First-principles data

Task: estimate the LAK + Landauer transport result for the contact between the (111) face of face-centered cubic copper and the (100) face of Al4Ca in space group I4/mmm (listed from the bottom up, matched at 26:3 surface cells, strained by up to 2%, each crystal's close-packed rows turned from the last one's by 8°) (remark: the same calculation in r2SCAN missed its lab check on sharp joins of pure metals; an idealized interface).
Answer: areal resistance 2.58 fΩ m², mean electron reflection probability for incidence from the lower Cu 79.3 %, mean electron reflection probability for incidence from the upper Al4Ca 40.2 % and G/A (Landauer) 0.2313 ×10¹⁵ S/m²

Q: What does ωB97X-D3(BJ) give for gaseous Mo(CO)4(PF3) (name: tetracarbonyl(trifluorophosphine)molybdenum)?
A: The maximum C–Mo–P valence angle is 175 °.

Q: What does rev-vdW-DF2 give for RuI2 surface species on a RuAl(100) slab with aluminum termination?
A: The closest Ru(ads)–Al(surf) contact is 2.50 Å, the shortest ruthenium-ruthenium bond from adsorbate to surface is 3.05 Å, the closest I(ads)–Al(surf) contact is 2.88 Å and the Ru-I bond length of the adsorbed species is 2.70 Å.

Q: What does harmonic transition-state theory on rev-vdW-DF2 give for the reaction BF* → B* + F* on Mo(321) precovered with 23.4 B per nm² (1.11 nm² cell) (remark: this method missed its lab check on clean surfaces' barriers; the layer has a lower arrangement that the search missed)?
A: The log10 of the forward rate constant in s⁻¹ at 200 °C is 1.1, the log10 of the forward rate constant in s⁻¹ at 300 °C is 3.1 and the log10 of the forward rate constant in s⁻¹ at 400 °C is 4.5.